Computed values

crystal	space group	case	theory	result
WTe2	No. 160	(0001) plane strained biaxially by +3%	LDA	computed E_g (direct) 0.907 eV
BeMg3Se4	No. 121	-	vdW-DF3-opt2	ΔE_f -1.14 eV atom⁻¹